We ran r²SCAN on RbCaInF6 in Imma and found that its nearest neighbours (In–F) is 2.06 Å, its nearest neighbours (Ca–F) is 2.20 Å and its nearest neighbours (Rb–F) is 2.74 Å.